{"formula": "fcc Cu(111)/cubic Li₂Se(111)", "xc": "r²SCAN+rVV10", "shortest distance across the interface [Å]": 2.41, "interface dipole barrier [eV]": 2.37}
{"formula": "hexagonal NbN(101̄0)/cubic Gd₂O₃(110)", "xc": "r²SCAN+rVV10", "shortest distance across the interface [Å]": 1.86, "interface dipole barrier [eV]": 2.89}
{"formula": "anti-Ruddlesden–Popper Ca₄Bi₂O(001)/cubic Si(111), coincidence cell 3", "xc": "r²SCAN+rVV10", "shortest distance across the interface [Å]": 2.82}
{"formula": "TaN(112̄0) (P6̄m2)/β-BaO₂H₂(001)", "xc": "r²SCAN+rVV10", "shortest distance across the interface [Å]": 1.95, "interface dipole barrier [eV]": 4.30}
{"formula": "P-6m2 MoP(10-10) on R-3m CuRhO2(10-14)", "xc": "r²SCAN+rVV10", "shortest distance across the interface [Å]": 1.60}
{"formula": "fcc Al(111)/cubic SrF₂(111)", "xc": "r²SCAN+rVV10", "shortest distance across the interface [Å]": 1.97, "interface dipole barrier [eV]": 1.78}
{"formula": "Pnma SrY2O4(001) on Fd-3m Si(111)", "xc": "r²SCAN+rVV10", "shortest distance across the interface [Å]": 1.74}
{"formula": "rock-salt ThSe(100)/hexagonal CdSe(101̄0)", "xc": "r²SCAN+rVV10", "shortest distance across the interface [Å]": 2.92, "interface dipole barrier [eV]": -2.15}
{"formula": "tetragonal TaO₂(100)/cubic MgAl₂O₄(111)", "xc": "r²SCAN+rVV10", "shortest distance across the interface [Å]": 1.78, "interface dipole barrier [eV]": 2.33}
{"formula": "fcc Pt(111)/rhombohedral In₆WO₁₂(0001)", "xc": "r²SCAN+rVV10", "shortest distance across the interface [Å]": 2.02, "interface dipole barrier [eV]": 0.521}
{"formula": "fcc Au(111)/brownmillerite-type Ca₂Al₂O₅(010)", "xc": "r²SCAN+rVV10", "shortest distance across the interface [Å]": 2.18, "interface dipole barrier [eV]": 0.515}
{"formula": "cubic ScPt(110)/tetragonal CdSnP₂(110)", "xc": "r²SCAN+rVV10", "shortest distance across the interface [Å]": 2.38, "interface dipole barrier [eV]": -0.704}